Computed values

crystal	functional	remark	ΔE‡ from the separately adsorbed reactants [eV]
surface reaction N(CH3)2(ads) + N2H4(ads) → HN(CH3)2(ads) + NH2NH(ads) on Mo(111)	rev-vdW-DF2	this method missed its lab check	0.35
surface reaction C5H5* + O* → cyclo[CCHCHCHCH]* + OH* over Ru(10-11)	RPBE//rev-vdW-DF2	-	1.44